Computed values

YSc<sub>4</sub>InN<sub>6</sub> in Pmmm by r2SCAN → electron effective mass 0.34 m_e
InB<sub>4</sub>PSb<sub>4</sub> in I-4 by BEEF-vdW → electron effective mass 0.38 m_e
Y2Cl2I3Br in P1 by r²SCAN+D3(BJ) (remark: doubtful) → electron effective mass 1.39 m_e
SrMgZn<sub>2</sub>F<sub>8</sub> in Cmmm by TASK → electron effective mass 0.61 m_e
Li<sub>6</sub>AsBi in P-6m2 by PBEsol (remark: doubtful: the gap is so narrow that the bands may be inverted) → electron effective mass 0.27 m_e
NaLuRuH6 in F-43m by PBEsol → electron effective mass 0.62 m_e
Rb<sub>5</sub>AgSOTe in P4mm by r2SCAN → electron effective mass 0.43 m_e
Cd<sub>2</sub>Zn<sub>3</sub>S<sub>4</sub>Se in I-4m2 by r²SCAN+D4 → electron effective mass 0.17 m_e
P<sub>8</sub>SeS<sub>3</sub> in Cm by r²SCAN+rVV10 → electron effective mass 0.36 m_e
Mg<sub>4</sub>STe<sub>3</sub> in R3m by optPBE-vdW → electron effective mass 0.23 m_e
RbNaCdSe<sub>2</sub> in I-4m2 by PBEsol → electron effective mass 0.16 m_e
LiZnAsO4 in I-4 by PBEsol → electron effective mass 0.46 m_e
BaPtS<sub>6</sub> in P-1 by MS2 (remark: doubtful) → electron effective mass 0.93 m_e
Sc<sub>2</sub>CaSnO<sub>6</sub> in R3 by PBEsol → electron effective mass 0.57 m_e
Sr2La2O2Te3 in C2/m by r2SCAN → electron effective mass 0.52 m_e
Sc2Se3 in P21/m by LDA → electron effective mass 0.64 m_e
SrCaAg<sub>2</sub>P<sub>2</sub> in P-3m1 by TASK (remark: doubtful) → electron effective mass 0.40 m_e
Zr<sub>2</sub>S<sub>3</sub>Se in Pm by LDA → electron effective mass 0.55 m_e
Ga<sub>3</sub>Al<sub>2</sub>P<sub>3</sub>As<sub>2</sub> in R3m by MGGAC → electron effective mass 0.36 m_e
AlZn₂KS₄ in I4̄2m by r²SCAN+D3(BJ)+SOC → electron effective mass 0.23 m_e
K<sub>2</sub>AuCuSe<sub>2</sub> in C2/m by r2SCAN → electron effective mass 0.42 m_e
Na<sub>3</sub>Ba<sub>3</sub>AsSb<sub>2</sub> in P-62m by rVV10 → electron effective mass 0.15 m_e
Au3NbSeS2Te in Cm by r2SCAN → electron effective mass 0.27 m_e
CaMg<sub>2</sub>H<sub>6</sub> in P4/mmm by PBEsol → electron effective mass 0.48 m_e
K<sub>2</sub>ThSb<sub>2</sub> in P-3m1 by MS1 → electron effective mass 0.59 m_e
MgGa<sub>2</sub>SnN<sub>4</sub> in I-42m by TM → electron effective mass 0.14 m_e
LiZnP in P4/nmm by LDA → electron effective mass 0.43 m_e
AlGaPBi in Cc by mBEEF → electron effective mass 0.06 m_e
InGa2Al2N5 in Imm2 by MGGAC → electron effective mass 0.23 m_e
CsRb3Tl2In2Te4 in Pm by PBEsol → electron effective mass 0.56 m_e
Ba4H4ICl3 in I4mm by r2SCAN → electron effective mass 0.55 m_e
ZnIn<sub>3</sub>AsTe<sub>4</sub> in P1 by PBEsol+D3(BJ) → electron effective mass 0.06 m_e